DFT results

formula & system & theory & electron affinity [eV] \\
\hline
hafnium(IV) selenide (HfSe₂) & isolated sheet, bilayer, parallel stacking, Se over Se & optB86b-vdW & 5.70 \\